Relaxed structures from a DFT study of Al on Si's site next to Si on Hf's site in HfSiO4 (I41/amd)

They can include metastable forms, forms that only their symmetry keeps from distorting, and reference structures, such as a clean host or a free molecule. Many lattices were held, and may come from another functional. Learned potentials proposed many of the starting structures, and made any amorphous part.

A supercell with the defect (1 Al, 29 Hf, 120 O and 30 Si atoms, net moment 1 μB), relaxed in HSE06:
180
Lattice="9.8718 3.2906 8.9562 3.2906 -9.8718 -8.9562 -3.2906 9.8718 -8.9562" pbc="T T T"
O -0.038 0.427 -16.792
Si -0.056 1.636 -15.735
O 1.219 -1.587 -15.274
O 1.149 1.634 -14.614
Hf 3.281 1.65 -14.204
O 3.266 -0.417 -13.768
O 0.09 -0.216 -13.152
O 0.046 3.457 -13.151
Si 0.113 1.625 -13.123
Si 3.286 -1.627 -12.68
O 2.107 -4.917 -12.275
O 1.783 1.637 -12.315
O 4.302 1.652 -12.293
O 2.07 -1.622 -11.598
O 4.504 -1.633 -11.602
Si 3.331 -4.924 -11.201
Si 3.052 1.65 -11.234
Hf 0 4.917 -11.136
O 6.538 0.437 -10.8
O 6.538 2.856 -10.797
O -0.108 0.427 -10.63
O 0.094 3.05 -10.477
O 3.308 -6.142 -10.123
O 3.305 -3.711 -10.118
O 3.161 0.437 -10.144
O 3.147 2.856 -10.142
Hf 3.288 -8.228 -9.744
Hf 3.288 -1.636 -9.706
Si 6.549 1.645 -9.709
Hf 3.261 4.941 -9.721
Si -0.009 1.726 -9.633
O 5.366 -1.651 -9.294
O 1.205 -1.629 -9.28
O 5.347 4.936 -9.324
O -1.224 5.044 -9.24
O 1.23 5.079 -9.242
O 5.382 -4.933 -8.649
O 1.206 1.567 -8.558
O 5.333 1.638 -8.639
O 7.771 1.637 -8.632
O -1.215 8.223 -8.628
Si 6.565 4.934 -8.26
Hf 3.303 -4.935 -8.217
Si 6.58 -1.645 -8.211
Hf 3.262 1.638 -8.215
Si 0.003 4.976 -8.186
O 3.253 -7.021 -7.831
O 3.284 -2.874 -7.795
O 3.304 -0.446 -7.794
O 3.268 3.719 -7.821
O 3.303 6.159 -7.8
O 6.567 3.719 -7.177
O 6.574 6.143 -7.17
O 6.582 -2.854 -7.125
O 6.576 -0.432 -7.125
O 0.023 3.744 -7.122
O -0.001 6.168 -7.078
Hf 6.588 -4.93 -6.723
Si 3.289 -1.664 -6.713
Hf -0.007 1.643 -6.693
Hf 6.59 1.634 -6.723
Si 3.258 4.934 -6.743
Hf 0.002 8.231 -6.712
O 2.092 -5.029 -6.301
O 4.507 -5.015 -6.317
O 2.089 1.638 -6.29
O 4.519 1.647 -6.306
O 8.668 1.722 -6.3
O 2.083 8.226 -6.3
O 4.522 8.215 -6.299
O 4.492 4.918 -5.679
O 2.079 -1.677 -5.624
O 4.499 -1.682 -5.626
O 8.662 -1.597 -5.601
O 2.091 4.935 -5.622
O 8.683 4.917 -5.588
Hf 6.505 4.923 -5.335
Si 3.307 -5.108 -5.211
Hf 6.582 -1.641 -5.213
Si 3.31 1.627 -5.221
Si 9.892 1.786 -5.222
Hf 0.021 4.949 -5.209
Si 3.301 8.22 -5.225
O 6.539 -6.155 -4.814
O 6.571 -3.721 -4.817
O 0.005 0.422 -4.801
O 6.584 0.445 -4.813
O 0.008 2.864 -4.809
O 6.637 2.871 -4.838
O 0.006 7.03 -4.797
O 6.654 6.976 -4.822
O 3.293 -3.885 -4.135
O 9.862 -3.698 -4.134
O 3.305 0.407 -4.143
O 9.878 0.58 -4.123
O 3.328 2.848 -4.143
O 3.322 7 -4.148
O 3.277 9.432 -4.136
Si 6.562 -4.935 -3.737
Hf 3.285 -1.699 -3.74
Hf 9.884 -1.597 -3.732
Si 0.006 1.646 -3.736
Si 6.6 1.666 -3.736
Hf 3.39 4.926 -3.724
Si 6.602 8.189 -3.728
O 5.628 4.927 -3.457
O 1.197 -1.673 -3.328
O 5.369 -1.653 -3.324
O 7.8 -1.62 -3.317
O 1.267 4.941 -3.313
O 8.555 4.832 -3.11
O 7.779 -4.937 -2.663
O 1.223 1.65 -2.657
O 5.386 1.663 -2.656
O 7.82 1.688 -2.664
O 5.378 8.201 -2.659
O 5.356 -4.93 -2.648
O 7.814 8.174 -2.647
Hf 9.855 -4.918 -2.261
Si 6.583 -1.631 -2.236
Hf 3.313 1.631 -2.249
Hf 9.867 1.672 -2.213
Al 6.901 4.92 -2.249
Hf 3.306 8.221 -2.244
O 3.287 -2.85 -1.852
O 9.879 -2.834 -1.837
O 3.287 -0.438 -1.838
O 9.887 -0.409 -1.841
O 3.361 3.726 -1.846
O 3.361 6.138 -1.848
O 6.591 -2.851 -1.162
O 6.58 -0.422 -1.155
O 6.569 10.294 -1.157
O 6.691 3.681 -1.062
O 6.703 6.181 -1.075
Si 3.29 -1.648 -0.753
Si 9.88 -1.624 -0.751
Si 3.329 4.933 -0.754
Hf 6.586 1.685 -0.714
Hf 6.594 8.183 -0.718
O 11.074 -4.935 -0.371
O 4.497 1.639 -0.338
O 8.656 1.585 -0.31
O 2.069 1.653 -0.343
O 4.499 8.237 -0.339
O 4.5 -1.644 0.334
O 8.669 -1.628 0.332
O 11.096 -1.626 0.331
O 4.514 4.936 0.349
O 8.671 4.966 0.429
Hf 6.585 -1.638 0.738
Si 3.282 1.647 0.735
Hf 6.599 4.94 0.733
Hf 6.578 11.501 0.729
Si 9.866 1.638 0.767
O 6.562 0.423 1.188
O 6.558 2.854 1.214
O 6.567 7.031 1.212
O 6.559 9.466 1.186
O 3.274 0.442 1.827
O 9.889 0.421 1.847
O 3.277 2.854 1.827
O 9.847 2.837 1.862
Hf 9.893 -1.644 2.24
Si 6.564 1.633 2.27
Si 6.579 8.257 2.266
O 5.347 4.941 2.674
O 7.793 4.941 2.689
O 5.344 1.633 3.358
O 7.769 1.623 3.358
O 7.793 8.272 3.351
Hf 9.855 1.629 3.746
Si 6.566 4.951 3.741
O 9.88 -0.464 4.147
O 6.553 3.731 4.825
Hf 6.532 1.645 5.246
O 8.628 1.634 5.641
O 8.659 4.939 6.295
Si 9.853 1.626 6.713
O 9.866 2.854 7.78
